Calculated properties

calcium aluminum telluride (CaAl4Te7) (Pmn2_1) / r²SCAN+rVV10 / heat of formation -0.70 eV atom⁻¹
α-BaHf(PO4)2 / r²SCAN / heat of formation -3.10 eV atom⁻¹
barium manganese titanium oxide (Ba3MnTi2O9) (P-3m1) / r²SCAN+U / heat of formation -3.08 eV atom⁻¹
LaFeGe3 (I4mm) / r²SCAN / heat of formation -0.45 eV atom⁻¹
Mg2RhAl6 intermetallic (P-3m1) / r²SCAN / heat of formation -0.24 eV atom⁻¹
yttrium gold oxide (Y3AuO) (Cmcm) / r²SCAN / heat of formation -1.66 eV atom⁻¹
KAc2RuO5 (P4/mbm) / r²SCAN / heat of formation -2.58 eV atom⁻¹
Ca2Pd3Al intermetallic (R-3m) / r²SCAN / heat of formation -0.82 eV atom⁻¹
C12H20Cl2PdS2 (P-1) / r²SCAN+rVV10 / heat of formation -0.19 eV atom⁻¹
Na2GeOS2 (Cmc2_1) / r²SCAN / heat of formation -1.33 eV atom⁻¹
Heusler LiRh2Si / r²SCAN / heat of formation -0.88 eV atom⁻¹
Ba2PtAuZn6 intermetallic (Fm-3m) / r²SCAN / heat of formation -0.38 eV atom⁻¹
LaIr (P63/mmc) / r²SCAN / heat of formation -0.80 eV atom⁻¹
lithium nickel palladium oxide (Li2Ni2PdO6) (C2/m) / r²SCAN+U / heat of formation -1.25 eV atom⁻¹
SrSiO3 (Pna2_1) / r²SCAN / heat of formation -3.20 eV atom⁻¹ [expt.: SrSiO3 (C2/c): formation enthalpy = -1601 kJ/mol (298 K)]
Zn3GeF8 (Cm) / r²SCAN / heat of formation -2.40 eV atom⁻¹
calcium indium silicide (Ca2In3Si2) (C2/m) / r²SCAN / heat of formation -0.36 eV atom⁻¹
IrPd2In4 intermetallic (I4/mmm) / r²SCAN / heat of formation -0.37 eV atom⁻¹
Sr2Ca6La (P-6m2) / r²SCAN / heat of formation 0.05 eV atom⁻¹
sodium uranium neptunium nitride (Na3U2NpN6) (C2/m) / r²SCAN / heat of formation -1.22 eV atom⁻¹
C15H10ClNOS2 (P-1) / r²SCAN+rVV10 / heat of formation -0.05 eV atom⁻¹
La2YNi4Ga2 intermetallic (C2/m) / r²SCAN / heat of formation -0.49 eV atom⁻¹
LaMg12 intermetallic (I4/mmm) / r²SCAN / heat of formation -0.07 eV atom⁻¹
ErFe4Ge2 (P42/mnm) / r²SCAN / heat of formation -0.28 eV atom⁻¹
strontium iron titanium oxide (Sr2FeTiO6) (Fm-3m) / r²SCAN+U / heat of formation -2.81 eV atom⁻¹
potassium cobalt sulfide (K6CoS4) (P6_3mc) / r²SCAN+rVV10 / heat of formation -1.18 eV atom⁻¹
CH7N5O3 (P-1) / r²SCAN+rVV10 / heat of formation -0.35 eV atom⁻¹
TlH2Cl3 (C2/c) / r²SCAN / heat of formation -0.79 eV atom⁻¹
IrCuZnGa intermetallic (I-4m2) / r²SCAN / heat of formation -0.27 eV atom⁻¹
YInWO6 (P42nm) / r²SCAN / heat of formation -2.63 eV atom⁻¹
Hf3CoRh2 intermetallic (P4/mmm) / r²SCAN / heat of formation -0.73 eV atom⁻¹
MoMnAl2 (P4mm) / r²SCAN / heat of formation -0.14 eV atom⁻¹